Calculated properties

Mg2Ni3Rh [R-3m]
functional: r2SCAN
L* (CIELAB colour): 84
a* coordinate in CIELAB color space: -1
b* value: 4
C* (CIELAB color): 4